DFT results

hydrogenated amorphous SiCN with 21 atomic percent hydrogen (simulated as Si46N32C26H28), one NH3 molecule, at one cell's bottleneck, in a ring of 10 Si, 6 C and 4 N atoms, centred 1.79 Å from the nearest atom of the undisturbed glass, closest contact H to N 1.85 Å, at the transition state; r2SCAN+rVV10 (remark: the glass is a bond-switching model; for the intact gas, which may also react with the glass); rigid-host harmonic frequency ω of guest mode 7 (in descending order of frequency): 430 cm-1; rigid-host harmonic frequency ω of guest mode 8 (in descending order of frequency): 390 cm-1; rigid-host harmonic frequency ω of guest mode 9 (in descending order of frequency): 320 cm-1; rigid-host harmonic frequency ω of guest mode 10 (in descending order of frequency): 250 cm-1; rigid-host harmonic frequency ω of guest mode 11 (in descending order of frequency): 140 cm-1
amorphous SnO2, one N2 molecule, at one cell's lowest site, centred 2.24 Å from the nearest atom of the undisturbed glass, closest contact N to O 2.39 Å, at rest; r2SCAN+rVV10 (remark: a learned potential made the glass; for the intact gas, which may also react with the glass); highest harmonic eigenfrequency of the guest with the glass immobilised: 2450 cm-1; 2nd highest harmonic normal-mode frequency of the gas species with the glass network fixed: 340 cm-1; 3rd highest harmonic vibrational wavenumber of the guest in the rigid glass: 310 cm-1; rigid-host harmonic frequency ω of guest mode 4 (in descending order of frequency): 250 cm-1; rigid-host harmonic frequency ω of guest mode 5 (in descending order of frequency): 210 cm-1; rigid-host harmonic frequency ω of guest mode 6 (in descending order of frequency): 150 cm-1